DFT results

[scalar-relativistic r2SCAN] an isolated pair of neutral B and Cs atoms, lowest electronic state found, positive if the Cs end is positive (remark: the basis may hold a barely bound electron too tightly): dipole moment with the atoms 0.15 Å apart = -4.31 D, dipole moment with the atoms 0.45 Å apart = 2.78 D
[PBE0-D3(BJ)] gaseous MoO2F2: dipole moment μ = 0.89 D, highest occupied molecular orbital (HOMO) energy = -10.11 eV, calculated E_LUMO − E_HOMO = 6.83 eV, ZPE = 29.4 kJ mol⁻¹, standard molar entropy at 298 K = 315 J/(mol K), harmonic wavenumber of the most intense infrared absorption = 1050 cm^-1
[PBE0-D3(BJ)] gaseous In(allyl)Cl2: dipole moment μ = 3.60 D, highest occupied molecular orbital (HOMO) energy = -7.37 eV, calculated E_LUMO − E_HOMO = 5.38 eV, ZPE = 189.0 kJ mol⁻¹, standard molar entropy at 298 K = 413 J/(mol K), harmonic wavenumber of the most intense infrared absorption = 364 cm^-1
[rev-vdW-DF2] gaseous Zn(C8H14NO)2 (C8H14NO has SMILES CCCN=C(C)C=C(C)[O-]), from the crystal with space group C2, 2 formula units per primitive cell: molecular dipole moment = 2.87 D, average Zn–O bond length = 1.958 Å, average Zn–N bond length = 1.982 Å
[ωB97X-D3(BJ)] gaseous Mo(CH2CHCH2)(CH3)(CO)2: molecular dipole moment = 4.06 D
[ωB97M-V without VV10//ωB97X-D3(BJ)] gaseous CHFBr2, name: dibromofluoromethane: molecular dipole moment = 1.14 D, mean electronic polarisability at zero frequency = 8.71 Å^3
[ωB97M-V without VV10//ωB97X-D3(BJ)] gaseous Te(CF3), name: (trifluoromethyl)tellurium: molecular dipole moment = 1.73 D
[PBE0-D3(BJ)] gaseous [ZnH(vinyl)]2: dipole moment μ = 1.64 D, highest occupied molecular orbital (HOMO) energy = -7.54 eV, calculated E_LUMO − E_HOMO = 5.84 eV, ZPE = 254.3 kJ mol⁻¹, standard molar entropy at 298 K = 422 J/(mol K), harmonic wavenumber of the most intense infrared absorption = 1662 cm^-1
[scalar-relativistic r2SCAN] isolated neutral Co–Ru atom pair, lowest state found, positive when the dipole vector (− to +) points toward Ru: dipole moment with the atoms 1.3 Å apart = 1.22 D, dipole moment with the atoms 1.4 Å apart = 1.16 D, dipole moment with the atoms 1.5 Å apart = 1.22 D, dipole moment with the atoms 1.6 Å apart = 1.06 D, dipole moment with the atoms 1.8 Å apart = 0.45 D, dipole moment with the atoms 2 Å apart = 0.36 D
[ωB97M-V without VV10//ωB97X-D3(BJ)] gaseous SOF4, name: thionyl tetrafluoride: molecular dipole moment = 1.22 D
[PBE0-D3(BJ)] gaseous Se(NEtMe)2: dipole moment μ = 1.84 D, highest occupied molecular orbital (HOMO) energy = -6.10 eV, calculated E_LUMO − E_HOMO = 5.86 eV, ZPE = 581.3 kJ mol⁻¹, standard molar entropy at 298 K = 466 J/(mol K), harmonic wavenumber of the most intense infrared absorption = 2982 cm^-1
[PBE0-D3(BJ)] gaseous ZrBr4: permanent dipole moment = 0.00 D, highest occupied molecular orbital energy = -8.85 eV, calculated frontier orbital energy gap = 6.05 eV, zero-point energy = 9.1 kJ mol⁻¹, standard molar entropy at 298 K = 397 J/(mol K)
[PBE0-D3(BJ)] gaseous [GaH2(OH)]2: dipole moment μ = 0.00 D, highest occupied molecular orbital (HOMO) energy = -8.03 eV, calculated E_LUMO − E_HOMO = 7.24 eV, ZPE = 152.7 kJ mol⁻¹, standard molar entropy at 298 K = 343 J/(mol K), harmonic wavenumber of the most intense infrared absorption = 2009 cm^-1
[PBE0-D3(BJ)] gaseous Zr(vinyl)(OMe)3: dipole moment μ = 2.04 D, highest occupied molecular orbital (HOMO) energy = -7.00 eV, calculated E_LUMO − E_HOMO = 6.50 eV, ZPE = 432.9 kJ mol⁻¹, standard molar entropy at 298 K = 532 J/(mol K), harmonic wavenumber of the most intense infrared absorption = 1208 cm^-1
[PBE0-D3(BJ)] gaseous PbCl4: dipole moment μ = 0.01 D, highest occupied molecular orbital (HOMO) energy = -9.80 eV, calculated E_LUMO − E_HOMO = 5.08 eV, ZPE = 11.0 kJ mol⁻¹, standard molar entropy at 298 K = 375 J/(mol K), harmonic wavenumber of the most intense infrared absorption = 352 cm^-1
[ωB97M-V without VV10//ωB97X-D3(BJ)] gaseous HfCpMe2, name: (cyclopentadienyl)dimethylhafnium: molecular dipole moment = 1.48 D
[rev-vdW-DF2] gaseous Zr(C15H39N4Si3)(NHtBu) (C15H39N4Si3 has SMILES C[Si](C)(C)[N-]CCN(CC[N-][Si](C)(C)C)CC[N-][Si](C)(C)C), from the crystal with space group Cc, 2 formula units per primitive cell, an ordered model of a disordered crystal: molecular dipole moment = 2.10 D, average Zr–N bond length = 2.198 Å
[ωB97M-V without VV10//ωB97X-D3(BJ)] gaseous TaEtCl3, name: trichloro(ethyl)tantalum: molecular dipole moment = 1.51 D
[rev-vdW-DF2] gaseous Ru(acac)3, from the crystal with space group P21/c, 4 formula units per primitive cell, an ordered model of a disordered crystal: molecular dipole moment = 0.63 D, lowest harmonic vibrational wavenumber = 27 cm^-1, average Ru–O bond length = 2.002 Å
[ωB97X-D3(BJ)] gaseous Co(NH2NH)(CO)3: molecular dipole moment = 3.96 D
[ωB97X-D3(BJ)] gaseous Hf(HCOO)Cl3: molecular dipole moment = 3.30 D
[rev-vdW-DF2] gaseous Ru2(C5H4Me)2(CO)4, from the crystal with space group P21/c, 2 formula units per primitive cell: molecular dipole moment = 0.00 D, average Ru–C bond length = 2.172 Å, mean bridged Ru-Ru distance = 2.736 Å
[PBE0-D3(BJ)] gaseous Ru(hfac)2(CO)2, hfac: hexafluoroacetylacetonate: permanent dipole moment = 0.66 D, highest occupied molecular orbital energy = -7.80 eV, calculated frontier orbital energy gap = 4.73 eV, zero-point energy = 405.6 kJ mol⁻¹, standard molar entropy at 298 K = 782 J/(mol K)
[ωB97M-V without VV10//ωB97X-D3(BJ)] gaseous OsO3F2, name: difluorotrioxoosmium: molecular dipole moment = 0.00 D